Computed values

At the DFT-LDA level, a sheet of ZrTiN2I2 (Pmm2) (1 layer) (remark: doubtful) shows an ionization potential of 5.70 eV.
At the GGA-PBEsol level, K2NaTaNb2O9 (Pm, monoclinic) shows a V/N of 12.6 Å³ per atom.
At the r2SCAN+D4 level, In4TeSeS2 (Pm) shows a directionally averaged hole effective mass (harmonic mean) of 0.279 m0.
At the GGA-PBEsol level, a B2 MgSc(110) slab (Pm-3m, cubic) (thickness t = 7.6 Å) shows a density of states N(E) averaged over approximately EF ± 0.2 eV of 1.542 states/eV per atom.
At the LAK level, a β-silicon nitride(0001) slab (P63/m, hexagonal) (thickness t = 4.4 Å) (remark: doubtful: it includes the strain energy of another functional's geometry) shows a specific surface energy of 3.15 J/m². When Si3N4 (phase not stated) is measured, the mean surface energy is 1.8 J/m² (powder, clean, not oxidised).
At the HSE level, a neutral vacancy on the manganese sublattice in manganese aluminate spinel (Fd-3m, cubic) (cell size N_atoms = 28) shows a computed largest gap near EF of 2.555 eV, a computed HOMO-LUMO energy gap ΔEHL of 0.000 eV, a total spin moment ms of the cell of 5 μ_B and a maximum site-projected spin moment of 4.249 μ_B.
According to GGA-PBE, marcasite-type FeSe2 (Pnnm) has an a of 4.805 Å, a lattice parameter b of 5.781 Å and a lattice parameter c of 3.600 Å. Experimentally, it has a = 4.8 Å (oP6, on the paper's own axes).
According to GGA-PBE, BaSrZr2O6 (Fm-3m) (remark: doubtful: the cell and its end members may not have kept one structure) has a formation energy referenced to the Pm-3m phases of BaZrO3 and SrZrO3 of 3.132 meV/atom.
According to rSCAN, the (11-20) surface of Ga2AlP2As (P3m1) (5.9 Å film) has an ionization potential of 5.68 eV.
According to GGA-PBE, Al3P2As (Imm2, orthorhombic) has a V/N of 21.7 Å³ per atom.
According to vdW-DF2, the (100) surface of Ni2GaAs (Pmn21) (10.4 Å film) (remark: doubtful: it includes the strain energy of another functional's geometry) has a specific surface energy of 0.91 J/m².
At the GGA-PBEsol level, a neutral vacancy on the sodium sublattice (site 1 of 2) in gamma-Na2Ti3Cl8 (cell size N_atoms = 26) (remark: doubtful: two programs disagree under PBEsol) shows a total spin moment ms of the cell of 1.008 μ_B.